First-principles data

At the OFR2 level, a neutral Va_Ni center (site 2 of 5) in ordered Ni2Ge0.75Si0.25 (space group No. 44) (calculated in a cell of 36 atoms) shows a N(E) within ~0.4 eV of E_F of 0.555 states/eV per atom.
According to r²SCAN, the (001) surface of Pd2Al (space group Pnma) (3.9 Å film) (remark: doubtful) has a N(E) within ~0.2 eV of E_F of 0.432 states/eV per atom.
According to PBEsol, Ni4In6BiSb (space group No. 38) has a N(E) within ~0.4 eV of E_F of 0.478 states/eV per atom, an ω_max(Γ) of the simulation cell of 197.6 cm-1 and a Ni2In3Bi–Ni2In3Sb mixing energy (Fmm2 endmembers as reference) of -1.510 meV per atom.
At the r²SCAN level, a neutral In_i center in Mg6In8Ga (space group No. 148) (calculated in a cell of 30 atoms) shows a N(E) within ~0.4 eV of E_F of 0.375 states/eV per atom.